Calculated properties

## InGaZnO$_4$ in a low-density amorphous state at 5.53 g/cm³, O atom (bonded to 1 In, 1 Ga and 2 Zn at 1.83 to 2.30 Å), quenched structure 6, no defects
r2SCAN with semicore states results
remark: such values missed their lab check; a learned potential made the glass
¹⁷O quadrupole coupling C_Q (eQV_zz/h): -3.70 MHz